Calculated properties

Compound, Symmetry, System, Theory, Work function φ [eV]
GeIn₄La₃, "I4/mcm, no. 140", "(110) slab, terminated by La₂In₄ over 2 In", r²SCAN, 3.83
Cu₃Sn, "Cmcm, no. 63", "(010) slab, terminated by Sn over Cu, 2 Cu, 2 Cu and Cu", r²SCAN, 4.57
V6O13, Fmmm, "(012) surface, ending in VO over O and VO", r²SCAN, 5.22
AuBe, "P2₁3, no. 198", "(110) slab, terminated by a half layer of Be over Be", r²SCAN, 4.68
AuS₂Ta₁₄, "R3̄, no. 148", "(101̄1) slab, terminated by a half layer of Au over Ta", r²SCAN, 4.03
Fe₂Hf₃Zr₂, "C2/m, no. 12", "(201̄) slab, terminated by 2 Zr over Hf", r²SCAN, 3.63
NSc₂ZnZr, "P4/mmm, no. 123", "(101) slab, terminated by ScZr over ScZnN", r²SCAN, 3.03
N₄TaTi₃, "Pm3̄m, no. 221", "(110) slab, terminated by a half layer of Ti₂N₂ over TiTaN₂", r²SCAN, 2.98
Cr₃Sc₂Si₄, "P4₁2₁2, no. 92", "(001) slab, terminated by a half layer of Sc over Si", r²SCAN, 4.41
PPt₃Y, "P4mm, no. 99", "(100) slab, terminated by a half layer of YPt over Pt₂P", r²SCAN, 4.12
Fe₄P₁₂Y, "Im3̄, no. 204", "(211) slab, terminated by P over YFe₂", r²SCAN, 4.07
BaMg₁₂, "I4/mmm, no. 139", "(100) slab, terminated by Mg over Mg and 4 Mg", r²SCAN, 3.71
Ga₂PdTm, "Cmcm, no. 63", "(010) slab, terminated by Pd over 2 Ga", r²SCAN, 4.45
Ag₂CaMg₂Sn₂, "R3̄m, no. 166", "(0001) slab, terminated by Ca over Sn", r²SCAN, 2.61
B20 AlPt, -, "(111) slab, terminated by Pt over 3 Al", r²SCAN, 4.72
Ni₂SnTb₂, "P4/mbm, no. 127", "(110) slab, terminated by Ni over Tb₂Ni₂", r²SCAN, 3.92
O₆RhSr₄, "R3̄c, no. 167", "(022̄1) slab, terminated by O (out of Sr₂O₂) over O and Sr₂Rh", r²SCAN, 3.61
A15 CoV₃, -, "(111) slab, terminated by 3 V over Co", r²SCAN, 3.79
Ca₆GeSn₂, "P6̄2m, no. 189", "(112̄1) slab, terminated by CaGe over Ca", r²SCAN, 2.91
In₃Rh, "P4₂/mnm, no. 136", "(100) slab, terminated by 2 In over RhIn₂", r²SCAN, 4.33
HfV₂, "I4₁22, no. 98", "(101) slab, terminated by Hf over V", r²SCAN, 3.70
Ir₂PtV₃, "P4/mmm, no. 123", "(001) slab, terminated by V over Ir, V and Ir", r²SCAN, 4.42
Co₃Mn, "P6̄m2, no. 187", "(0001) slab, terminated by Co over Co and Mn", r²SCAN, 4.81
Y14ScIn, P4/mmm, "(001) surface, ending in 4 Y over 4 Y and 4 Y", r²SCAN, 3.23